Computed values

Calculations on a surface Mg atom (bonded to 5 O, and to N of the adsorbate; 0.1 Å above the adsorbate-free surface's top heavy atom; one of 2 alike) beside intact adsorbed N2H4 on bare MgO(100) (coverage 0.71 per nm²) with r2SCAN on r2SCAN+rVV10 geometries yield a net Bader charge of the magnesium atom in the ground state of 1.68 e and a Bader charge of Mg with the core hole (hole charge included) of 2.27 e.